Computed values

| Compound | Symmetry | Case | Functional | Remark | Result |
|---|---|---|---|---|---|
| Sb2Te3 | - | recoiling Te atom, tetradymite structure, bonded to 3 Sb, 140-atom cell at 0 K, at r2SCAN+rVV10's lattice, kicked along [-1 0.34 0.66 -0.45], 100° from pointing at a bonded neighbour, on a line that passes 1.7 Å from the Te atom 3.5 Å ahead | r2SCAN molecular dynamics | - | max. KE of any other atom (E_PKA = 17.2 eV) 5.1 eV; max. KE of any other atom (E_PKA = 20.6 eV) 5.9 eV; max. KE of any other atom (E_PKA = 22.6 eV) 6.4 eV; max. KE of any other atom (E_PKA = 24.8 eV) 7.9 eV |
| CH3CH(CH3)OH on the Rh(111) surface at a hexafluoroacetylacetonate precoverage of 1.3 nm⁻² | - | 1.57 nm² cell, hfac: hexafluoroacetylacetonate | optB88-vdW//rev-vdW-DF2 | the same calculation in rev-vdW-DF2 missed its lab check on clean surfaces | adsorption energy ΔE_ads (exothermic negative) -1.47 eV |
| amorphous In-Ga-Zn oxide (In:Ga:Zn = 2:1:3) | - | O atom (bonded to 2 In, 1 Ga and 1 Zn; 3.08 Å from the defect) at an O vacancy holding one H (charge -1; as H on metal; the missing O was bonded to 2 In and 1 Ga; nearest metals In at 1.9 Å, Ga at 1.9 Å, In at 2.4 Å, Zn at 2.6 Å and Zn at 3.3 Å) | LAK on r2SCAN geometries | such values missed their lab check; a learned potential made the glass; it may ionize in a larger cell; metals trap two of the electrons, and in HSE06 such forms are almost never as stable as charge +1 | ¹⁷O QCC (C_Q) 3.49 MHz |
| alpha-Al2O3 | - | defect pair of a hafnium-on-aluminum substitution and a hydrogen interstitial defect (Hf_Al–H_i), charge +1, spin 1/2, about C1 symmetry, nucleus: O with 3 Al at 1.86 to 1.99 Å, 1 Hf at 2.00 Å and 1 H at 2.10 Å, 2.1 Å from the atom with the most spin, mean of 2 alike | HSE06 | this charge is never the stable one | ¹⁷O A-tensor eigenvalue of smallest magnitude -1.60 MHz; oxygen-17 hyperfine interaction tensor eigenvalue with the middle absolute value -1.73 MHz; principal component of A(¹⁷O) with the largest absolute value -24.9 MHz; core-polarization contribution to the ¹⁷O isotropic hyperfine coupling constant 5.75 MHz |
| SiO2 film on Si3N4 | - | added Si atom (bonded to 4 N at 1.71 to 1.80 Å; 6.8 Å into the amorphous Si3N4 from the interface) at interstitial Si (charge +2; 6.8 Å into the amorphous Si3N4 from the interface) in a stack | PBEsol ΔSCF on HSE06 geometries | atoms' shifts narrowly missed their lab check; one small model of the interface; includes a wider rearrangement of the stack; a bond of the stack has broken; the frozen core made Si's shifts 12% too large in test molecules; not converged with the cell's size | core-level shift (CLS) of Si 2p from its mean binding energy inside the pristine (defect-free) amorphous Si3N4 1.01 eV; initial-state component of the Si 2p binding-energy shift, referenced to the average peak position inside the pristine a-Si3N4 1.03 eV |
| fluorinated monoclinic ZrO2(001) with a bridging F coverage of 7.5 per nm², in which 5.6 O per nm² have been replaced by 2 F each | - | 1.07 nm² surface cell | HSE06//r2SCAN+rVV10 | - | VBM of the upper half of the slab vs. vacuum -10.37 eV; LUMO level of the upper half of the slab relative to vacuum -4.72 eV |
| diffusion of the pair of substitutional Cl and a vacancy on N sites along the Σ7 (21-30) twin boundary in WC-type TaN | - | - | PBEsol | not checked against measurements; not relaxed in its magnetic state | lowest-direction migration energy relative to bulk -0.03 eV; migration barrier in the easiest direction minus the bulk's, plus the segregation energy -5.22 eV |
| luzonite AlGa3As4 | - | tin-on-gallium substitution (SnGa), chemically ordered alloy | DD-RSH-CAM | this method missed its lab check | maximum stable charge state 1 e; lowest charge state that is stable 0.00 e |
| hexagonal GaN | - | defect pair of an iron-on-gallium substitution and the nitrogen self-interstitial (Fe_Ga–N_i), charge 0, Cs symmetry, local vibrational mode: the 3rd highest of 4, in a phonon gap | r²SCAN | its lab check passed, but had no case like this | mode frequency (harmonic) 474 cm⁻¹; harmonic vibrational frequency with the defect's ¹⁴N replaced by ¹⁵N 470 cm⁻¹; harmonic LVM frequency (¹⁵N instead of ¹⁴N on one atom 1.32 Å away from the defect nitrogen) 467 cm⁻¹ |
| hexagonal ZrB2 | No. 191 | silver interstitial defect (Ag_i) | optB86b-vdW on r2SCAN geometries | not checked against measurements; may not be converged with the cell's size; it pushes an atom of B off its site | Ag defect formation energy (reference: elemental bulk Ag) 9.48 eV |
| a-InGaZnO (In:Ga:Zn = 1:3:6) | - | O atom (bonded to 1 In, 1 Ga and 1 Zn at 1.82 to 2.12 Å) (the higher in coupling of 2 such), sample 8, generated by quenching, no defect introduced | LAK on r2SCAN geometries | such values missed their lab check; a learned potential made the glass | ¹⁷O QCC (C_Q) 3.73 MHz |
| initially bare TiN(100), then modified (N replaced by O: 11.2 per nm²) | - | recoil ejection of TiO from the surface, kick along the outward normal to the group TiO as a whole with ligands that it shared with its neighbours, which has 4 Ti-O and 3 O-Ti bonds to the surface and whose Ti lies 0.88 Å below the highest atom, 0.71 nm² cell at 0 K, one trajectory after a recoil of 7.328 eV, the departing fragment being the kicked atoms with any ligands that hung on them, less any that have broken away | r2SCAN molecular dynamics | - | restoring force on the departing fragment at 175.71 fs 0.17 eV/Å; restoring force on the departing fragment at 178.51 fs 0.17 eV/Å |